- c-Si, pair made of the H interstitial and the Fe interstitial (H_i–Fe_i), charge 0, spin 3/2, about Cs symmetry, nucleus: Si with 4 Si at 2.34 to 2.42 Å and 1 Fe at 2.49 Å, 2.49 Å from the atom with the most spin: r2SCAN on HSE06 geometries (remark: the isotropic part lacks core polarization) isotropic ²⁹Si hyperfine coupling a 2.66 MHz, axial ²⁹Si hyperfine coupling b (A∥ = a + 2b) 1.34 MHz